Simulation summary

[r2SCAN] MnFe2Ni3 (P4/mmm), (101) surface, 4.8 Å film: net spin moment = 2.0 μ_B/atom
[r2SCAN+rVV10] Zr2V3IrGa2 (Imm2): net spin moment = 0.7 μ_B/atom
[r2SCAN] Mn4FePtNi4 intermetallic, (110) surface slab, about 9 Å thick (on the ordered crystal's own axes), with Cr for the outermost Mn: net spin moment = 2.3 μ_B/atom
[BEEF-vdW] RuIr2Co2 intermetallic, (0001) surface slab, about 10 Å thick (on the ordered crystal's own axes), with Ag for the outermost Ir: net spin moment = 0.6 μ_B/atom
[PBEsol] ordered Fe8In0.5Ga0.5 (No. 12): net spin moment = 1.9 μ_B/atom
[PBEsol] HoH2O2Cl (No. 11), (010) facet, 5.4 Å film: net spin moment = 0.7 μ_B/atom
[PBEsol] iron aluminum silicide Fe8Al2Si (No. 12), (001) facet, 10.6 Å film: net spin moment = 1.3 μ_B/atom
[HSE06] iron carbide Fe2C, (010) surface slab, about 10 Å thick: net spin moment = 1.5 μ_B/atom
[PBEsol] lanthanum molybdenum oxide LaMoO4 (No. 15): net spin moment = 0.2 μ_B/atom
[r2SCAN] MoCo2Al intermetallic (No. 225), (110) facet, 4.1 Å film: net spin moment = 0.3 μ_B/atom
[r2SCAN] magnesium iron fluoride MgFeF4 (No. 15), (001) facet, 7.1 Å film: net spin moment = 0.7 μ_B/atom
[HSE12s] L12 MnPt3 (Pm-3m): net spin moment = 1.3 μ_B/atom [experimental value: saturation moment per atom 1.03 μB (Cu3Au type, 77 K)]